Calculated properties

We ran SCAN on calcite-type nickel carbonate (uniaxial ε_[1-100] = +2%, ε$_{⊥}$ = 0) (remark: not the ground state) and found that its net magnetic moment μ is 0.40 μ_B/atom.